DFT results

Within HSE, manganese incorporated on the tantalum sublattice (Mn<sub>Ta</sub>) in ferroelectric LiTaO<sub>3</sub> (R3c) is found to have a shortest Mn–O separation, defect charge -1 of 1.86 angstrom, a Δr(Mn) from the lattice site, q = -1 of 0.03 angstrom, a shortest Mn–O separation, defect charge -2 of 1.91 angstrom, a Δr(Mn) from the lattice site, q = -2 of 0.04 angstrom, a shortest Mn–O separation, defect charge -3 of 2.07 angstrom and a Δr(Mn) from the lattice site, q = -3 of 0.01 angstrom.